Computed values

formula; theory; remark; result
the gas-phase reaction SeMe(CF3) → SeMe + CF3; ωB97M(2)//PBE0-D3(BJ); -; bond dissociation enthalpy at 298 K 275.5 kJ/mol
adatom of F on free-standing puckered monolayer GeS; rev-vdW-DF2; not checked against measurements; formation energy when neutral (from F2 gas) -2.29 eV